We ran r²SCAN on r²SCAN+rVV10 geometries on a surface O atom (bonded to 3 W, and to Si of the adsorbate; 0.2 Å above the adsorbate-free surface's top heavy atom) beside reacted SiMe3Cl (split into C3H9Si (on O) and Cl (on W)) on O(2×1)/W(110) with threefold-hollow adsorption at θ_O = 0.5 (adsorption density 0.88 nm⁻²) (remark: other products may be lower) and found that its Q_Bader of O (ground state) is -1.43 e and its Bader charge of O with the core hole (hole charge included) is -0.92 e. When an O atom (bonded to C, and to Hf of the surface; accepting an H bond from O) of intact adsorbed acetylacetone (enol) on hydroxylated monoclinic (-111) HfO2 with surface densities of 2.3 × 10¹⁴ cm⁻² terminal OH, 2.3 × 10¹⁴ cm⁻² bridging OH and 2.3 × 10¹⁴ cm⁻² H2O (adsorption density 0.76 nm⁻²) is calculated with r²SCAN on r²SCAN+rVV10 geometries (remark: at best metastable, as a reacted form is lower), the Q_Bader of O (ground state) is -1.25 e, the Bader charge of O with the core hole (hole charge included) is -0.76 e and the increase in the adsorbate's Bader electron population with the core hole (an overestimate of the charge transfer) is 0.14. When Si on Al's site next to Zr on Al's site in alpha-Al2O3 (R-3c) (charge -2) is calculated with DFT-r2SCAN, the q_Bader(O) averaged over 3 atoms 2.0 Å from the defect center is -1.52 e, the q_Bader(O) averaged over 3 atoms 2.5 Å from the defect center is -1.69 e, the q_Bader(Al) averaged over 3 atoms 3.3 Å from the defect center is 2.50 e, the q_Bader(O) averaged over 3 atoms 3.3 Å from the defect center is -1.62 e, the Al Bader charge (one atom, 3.7 Å from the defect center) is 2.38 e and the O Bader charge (one atom, 4.2 Å from the defect center) is -1.69 e. We ran DFT-r2SCAN on Hf on La's site next to Si on La's site in hexagonal La2O3 (P-3m1) (charge +2) and found that its O Bader charge (one atom, 0.9 Å from the defect center) is -1.53 e, its O Bader charge (one atom, 2.1 Å from the defect center) is -1.55 e, its q_Bader(O) averaged over 2 atoms 2.5 Å from the defect center is -1.37 e, its mean net Bader charge of 2 oxygen atoms located 2.9 Å from the center of the defect (algebraically lower of 2 site types there) is -1.55 e, its q_Bader(O) at 2.9 Å from the defect centre (mean of 2 atoms, higher-valued of 2 distinct sets there) is -1.41 e and its q_Bader(La) averaged over 2 atoms 3.2 Å from the defect center is 2.10 e. We ran DFT-r2SCAN on a defect pair of Al on the Y site and Zr on the Y site in cubic yttria (Ia-3) (defect charge -1, Y site with CN = 6, host d(Y–O) = 2.25–2.33 Å) and found that its O Bader charge (one atom, 3.2 Å from the defect center) is -1.44 e, its Y Bader charge (one atom, 3.4 Å from the defect center) is 2.21 e, its q_Bader(O) averaged over 2 atoms 3.6 Å from the defect center is -1.45 e, its Y Bader charge (one atom, 3.8 Å from the defect center) is 2.12 e, its O Bader charge (one atom, 3.9 Å from the defect center) is -1.43 e and its Y Bader charge (one atom, 4.3 Å from the defect center) is 2.10 e. When a defect pair of N on the O site and an O monovacancy in rhombohedral LAO (in the q = +3 charge state) is calculated with DFT-r2SCAN, the O Bader charge (one atom, 2.9 Å from the defect center) is -1.57 e, the O Bader charge (one atom, 3.0 Å from the defect center) is -1.55 e, the q_Bader(Al) averaged over 2 atoms 3.1 Å from the defect center is 2.50 e, the O Bader charge (one atom, 3.2 Å from the defect center) is -1.58 e, the O Bader charge (one atom, 3.3 Å from the defect center) is -1.56 e and the O Bader charge (one atom, 3.4 Å from the defect center) is -1.56 e. When a surface O atom (bonded to H and Ta, and to Ta of the adsorbate; level with the adsorbate-free surface's top heavy atom) beside the adsorbed product of the step O-H* + O-Ta(NMe2)4* → (O)2Ta(NMe2)3* + HNMe2 (earlier: Ta(NMe2)5 binds at O-H and loses NMe2 as HNMe2) on amorphous Ta2O5 with 4.7 OH groups/nm² (adsorption density 0.79 nm⁻²) is calculated with r²SCAN on r²SCAN+rVV10 geometries (remark: one small patch, and a learned potential made the glass; the surface is metastable, as it has a lower form; the product may have lower forms), the Q_Bader of O (ground state) is -1.29 e and the Bader charge of O with the core hole (hole charge included) is -0.89 e. We ran r²SCAN on r²SCAN+rVV10 geometries on a surface O atom (bonded to Si, and to Sn of the adsorbate; 0.3 Å below the adsorbate-free surface's top heavy atom) beside the adsorbed product of the step O-SnMe(NMe2)2* + O3 → O-Sn(NMe2)2(OOOMe)* (earlier: SnMe(NMe2)3 binds at O-H and loses NMe2 as HNMe2) on (101) face of alpha-cristobalite SiO2 carrying 4.9 hydroxyls per square nanometre as single silanols (adsorption density 0.61 nm⁻²) (remark: the product may have lower forms) and found that its Q_Bader of O (ground state) is -1.47 e and its Bader charge of O with the core hole (hole charge included) is -0.84 e. When O trapped at a vacancy of Ru in cubic RuTi (Pm-3m) (O with 1 Ru and 4 Ti neighbors) is calculated with DFT-r2SCAN, the partial charge on oxygen from Bader analysis is -1.27 e and the volume of the O atom's Bader basin is 9.9 Å³. We ran r²SCAN on r²SCAN+rVV10 geometries on a surface O atom (bonded to 3 Ti, and to Hf of the adsorbate; 0.2 Å above the adsorbate-free surface's top heavy atom) beside reacted Hf(NEtMe)4 (turned into C12H35HfN4 (with H3 from the slab, on O)) on TiN(111), with a full layer of O in the places of the next N, and H on one O in three (coverage 0.62 per nm²) (remark: an idealized termination; other products may be lower; the hole is probably overscreened in this small cell) and found that its Bader charge of O with the core hole (hole charge included) is -0.85 e. When a surface O atom (bonded to Zr, and to Zr of the adsorbate; accepting an H bond from O; 0.3 Å above the adsorbate-free surface's top heavy atom) beside the adsorbed product of the step O-Zr(C5H5)(NMe2)2* → O-Zr(C5H5)(NMeCH2)* + HNMe2 (earlier: ZrCp(NMe2)3 binds at O-H and loses NMe2 as HNMe2) on monoclinic ZrO2(-111) hydroxylated to 4.5 bridged OH groups/nm² (adsorption density 0.75 nm⁻²) is calculated with r²SCAN on r²SCAN+rVV10 geometries (remark: the product may have lower forms), the Q_Bader of O (ground state) is -1.25 e and the Bader charge of O with the core hole (hole charge included) is -0.77 e. When an O atom (in C2H7GaNO; bonded to H and Ga) of the adsorbed product of the step O-Ga(NMe2)2* + H2O → O-Ga(NMe2)(OH)* + HNMe2 (earlier: Ga(NMe2)3 monomer binds at O-H and loses NMe2 as HNMe2) on hydroxylated wurtzite ZnO(0001), with 5.6 bridging OH per nm² (coverage 0.92 per nm²) is calculated with r²SCAN on r²SCAN+rVV10 geometries (remark: the slab has an unscreened polarization field; the product may have lower forms), the Q_Bader of O (ground state) is -1.28 e, the Bader charge of O with the core hole (hole charge included) is -0.76 e and the increase in the adsorbate's Bader electron population with the core hole (an overestimate of the charge transfer) is 0.25. When an O atom (in CHO2; bonded to C, and to In of the surface; one of 2 alike) of reacted HCOOH (split into CHO2 (on In) and H (on O)) on fluorinated bixbyite In2O3(111), with 3.4 bridging F per nm² (coverage 0.56 per nm²) is calculated with r²SCAN on r²SCAN+rVV10 geometries (remark: other products may be lower), the Q_Bader of O (ground state) is -1.25 e, the Bader charge of O with the core hole (hole charge included) is -0.72 e, the increase in the adsorbate's Bader electron population with the core hole (an overestimate of the charge transfer) is 0.21 and the initial-state ΔBE(O 1s) range across like atoms (max − min) is 0.17 eV. When the activated complex for oxygen diffusion into the (111) face of copper (Γ_O = 9.9 nm⁻² (5 atoms per cell), only the most weakly bound adatom displaced, between the most stable site 0–2.15 Å deep and the most stable site 2.15–4.3 Å deep) is calculated with rev-vdW-DF2 (remark: the layer reconstructs the surface, and other reconstructions may be lower; a whole plane shifted sideways, so it may depend on the slab's size; the saddle leads to a state with a displaced host atom), the QTAIM charge of O is -1.01 e. When an O atom (in CO; bonded to C) of reacted W(CO)6 (split into C5O5W (on Ge) and CO (on Ge)) on bare Ge(100) p(2×2) surface with tilted dimers (adsorption density 0.78 nm⁻²) is calculated with r²SCAN on r²SCAN+rVV10 geometries (remark: other products may be lower), the Q_Bader of O (ground state) is -1.08 e. We ran r²SCAN on r²SCAN+rVV10 geometries on an O atom (in CH2O; bonded to C, and to 2 Rh of the surface) of the adsorbed product of the step OMe* → H2C=O* + H* (earlier: OMe is adsorbed alone) on bare Rh(111) (coverage 1.01 per nm²) (remark: the product may have lower forms) and found that its Q_Bader of O (ground state) is -0.99 e, its Bader charge of O with the core hole (hole charge included) is -0.70 e and its increase in the adsorbate's Bader electron population with the core hole (an overestimate of the charge transfer) is 0.77.